[MACE-MPA-0 (machine-learned potential)] Sc₂Ga₂AlN₅ (No. 160): elastic stiffness c44 = 90.91 GPa, VRH Poisson's ratio = 0.290, longitudinal acoustic velocity (polycrystalline average) = 8.164 km s⁻¹, vt (polycrystal) = 4.443 km s⁻¹, Debye temperature (elastic) = 680.9 K
[DFT (LDA)] TaNb₆N₇ (No. 148), at 9 GPa: D(E) averaged from about 0.4 eV below to about 0.4 eV above EF = 0.413 states/eV per atom